First-principles data

* cubic perovskite CsCaF3 [Pm-3m]: r2SCAN+rVV10 average volume per atom 18 Å³ per atom